Computed values

orthorhombic CsGd₂Cu₃S₅ (#63) | r2SCAN | Cs 5p orbital occupancy per atom: 6.0 | centroid of the occupied Cs 5p PDOS (E_VBM = 0): -8.49 eV | Gd 5d orbital occupancy per atom: 1.9 | Gd 4f orbital occupancy per atom: 7.1 | centroid of the occupied Gd 4f PDOS (E_VBM = 0): -4.81 eV | Cu 3d orbital occupancy per atom: 9.7